Simulation summary

hydroxylated α-cristobalite SiO2(101) (single silanols, 4.9 OH/nm²), band of the umbrella of CH3 bonded to Al (3 modes per cell) at the reacting site after the step O-SiMe3* + [AlMe2(OiPr)]2 → O-Al2Me3(OiPr)2* + SiMe4 (earlier: SiMe3(NMe2) binds at O-H and loses NMe2 as HNMe2), 1.6 nm² cell / r²SCAN+rVV10 (remark: such values missed their lab check in r2SCAN+rVV10; the product may have lower forms) / harmonic wavenumber of the lowest mode in the band 1187 1/cm / harmonic wavenumber of the highest mode in the band 1219 1/cm / harmonic IR band position for out-of-plane polarization 1208 1/cm / IR frequency in the harmonic approximation, with the E-field along the surface 1199 1/cm